Computed values

compound & space group & system & theory & remark & result \\
\hline
LiAuSn2 & P-3m1 & (10-10) surface, 7.5 Å film & GGA-PBEsol & - & average DOS within approximately ±0.2 eV of the Fermi level 0.358 states/eV per atom \\
alpha-ThSi2-type LaSi2 & I41/amd & neutral Si interstitial, 30-atom cell & r²SCAN & - & average DOS within approximately ±0.4 eV of the Fermi level 0.429 states/eV per atom \\
W2GeSi3 & Cm & Ga substituting for Ge, 16.7% Ga & r²SCAN & - & lattice parameter along the a axis 8.547 Å; b 3.238 Å; cell parameter along the c axis 6.478 Å; mean dopant–neighbour distance over the 10 closest atoms 2.658 Å; lattice volume change on a per-atom basis -0.007 % \\
1T-HfS2 & P-3m1 & neutral H interstitial, 27-atom cell, S-rich & optB88-vdW & doubtful: it includes the strain energy of another functional's geometry & formation energy E$_f$ 0.89 eV \\
LaYP2O8 & I-4m2 & neutral P vacancy (site 2 of 2), 36-atom cell & r²SCAN & - & average outward relaxation of the first-neighbor shell around the defect -0.160 Å; largest host-atom relaxation distance 0.399 Å \\
rhombohedral SiC$_3$ & R3m & under -0.75% of biaxial strain in the (0001) plane ({111} on the underlying cubic axes) & HSE & - & calculated max. energy gap near E$_F$ 2.210 eV; calculated highest occupied to lowest unoccupied eigenvalue gap 2.210 eV \\
tetragonal Ni$_3$Al$_2$ & P4/mmm & Co substitutional on Ni (Co$_{Ni}$) (next to 4 Al and 10 Ni), 1 in 24 & GGA-PBEsol & - & substitution energy 0.38 eV \\
AuSc₂NaO₄ & P1̄ & - & GGA-PBE & - & lattice parameter along the a axis 3.261 Å; b 5.609 Å; cell parameter along the c axis 6.562 Å; crystal density 5.409 g cm⁻³; average nearest-neighbor distance ⟨d$_{NN}$⟩ 2.077 Å; average distance from Na to its 2 nearest neighbors 2.165 Å \\
hexagonal In$_2$SeS & P6$_3$mc & freestanding sheet, 2 layers & r²SCAN+D3(BJ) & - & m$_e$* 0.21 m_e \\
hexagonal WSSe & P$\bar{6}$m2 & neutral missing W atom (v$_{W}$) (next to 6 Se), 24-atom cell, from the pure elements & MACE-MPA-0+D3(BJ) (machine-learned potential) & - & formation energy E$_f$ 3.27 eV \\
Ta2Nb3CN4 & I4/mmm & (110) surface, 4.4 Å film & r²SCAN & - & WF 3.22 eV \\
monoclinic Mg$_2$C$_2$O$_3$Se$_3$ & C2 & N substitutional on O (N$_{O}$) (3-fold site), 1 in 9 & GGA-PBE & - & lattice parameter along the a axis 8.131 Å; b 8.599 Å; cell parameter along the c axis 5.923 Å; d$_{avg}$ (doped site to nearest atom) 1.253 Å; lattice volume change on a per-atom basis 0.643 % \\